Calculated properties

formula, case, functional, remark, result
gas-phase dissociative electron attachment e⁻ + SbEt3 → SbEt2⁻ + C2H5, -, CCSD(T)//ωB97X-D3(BJ), not checked against measurements, minimum energy thermochemically required for the reaction at 0 K 1.34 eV
H-Si(110) surface, "reaction CH3(g) + H* → CH4(g) (abstraction by a radical) at a surface Si atom, lateral cell size 1.25 nm²", HSE06-D3(BJ)//r²SCAN+rVV10 with a ωB97M-V cluster correction, r2SCAN+rVV10 missed its lab check on barriers, "energy barrier relative to the adsorbed reactants 0.17 eV; E_TS relative to the separated reactants 0.05 eV; reverse activation energy relative to the adsorbed products 1.39 eV; largest energy rise from any state to any later state along the reaction coordinate, including product desorption 0.17 eV"
isolated silver adatom on an unsupported 2H-WS2 monolayer, -, dielectric-dependent range-separated hybrid r²SCAN, such values missed their lab check, donor level (+/0) above E_v 1.46 eV; donor level (+/0) below E_c 1.47 eV; vacuum-aligned ε(+1/0) -4.97 eV
polar orthorhombic (Pca21) HfO2 with Ba on 3.12% of the cation sites and compensating vacancies on 1.56% of the O sites, "(001) film at +3% biaxial strain, one quasi-random Hf31BaO63 cell", r²SCAN+rVV10, -, "volume/cation 34.94 Å³; mean displacement of the anions along the polar axis from the cubic fluorite positions 0.237 Å; average in-plane stress (positive = tensile, negative = compressive) 10.5 GPa"